First-principles data

At the BEEF-vdW level, the neutral Zr self-interstitial in ZrBi [P213, No. 198] (32-atom cell, Zr-rich) (remark: doubtful: it includes the strain energy of another functional's geometry) shows a defect formation energy of 4.5 eV.
According to PBEsol, neutral Cu on the Mn site in Ti4MnCu [P4/mmm, No. 123] (24-atom cell, from the pure elements) has a defect formation energy of 0.1 eV.